First-principles data

According to PET-MAD-S 1.6 (machine-learned potential), ordered TiSi₀.₅Ge₀.₅ (Pmmm) has an isotropic shear modulus μ (Hill approximation) of 32.93 GPa and a Hill-averaged Young's modulus of 90.81 GPa.